Within DFT (PBEsol), O vacancy transport along the (100) twin in m-ZrO<sub>2</sub> (charge state 0) (remark: the same calculation in r2SCAN missed its lab check; a carrier is delocalized, so it depends on the cell's size; not relaxed in its magnetic state) is found to have an excess migration barrier over bulk for the easiest direction of -0.15 eV and a migration barrier in the easiest direction minus the bulk's, plus the segregation energy of -0.11 eV.